First-principles data

H-covered Si(001)-2×1 with unrebonded SB steps, reaction Si2H6(g) + H* → SiH3* + SiH4(g) (exchange with a surface group; the molecule's Si atom gives one of its own H atoms to the leaving group, and takes the surface's) at a surface Si atom at a step's edge, 4.73 nm² cell by RPBE//r2SCAN+rVV10 (remark: not checked against measurements) → E_ads of the unreacted molecule (negative = bound) 0.20 eV, energy of reaction between isolated reactants and isolated products 0.20 eV, ΔE_rxn from the separated reactants to the adsorbed products, prior to desorption 0.34 eV, product desorption energy -0.14 eV